| formula | case | theory | remark | Bader net atomic charge (NAC) of Al [e] | Q_Bader(ligands, total) [e] | displacement of the Al atom away from the surface [angstrom] | shortest aluminum–surface bond length [angstrom] | no. of Al-surface bonds left |
|---|---|---|---|---|---|---|---|---|
| bare amorphous Al2O3 surface | top Al atom (originally bonded to 3 O) carrying 1 hfac (the surface has 1 H on its O atoms), simulation cell with a 1.11 nm² cross-section parallel to the surface | r2SCAN+rVV10 | one patch of a glass that a learned potential made | 2.59 | -0.93 | 0.35 | 1.70 | 3 |
| amorphous AlOF model | top Al atom (originally bonded to 4 F and 2 O) carrying 2 CH3 (the surface has 2 F fewer), 1.39 nm² cell of a rebuilt version of the surface | r2SCAN+rVV10 | a state may be metastable; one site of one small amorphous model | 2.51 | -1.53 | 0.09 | 1.82 | 3 |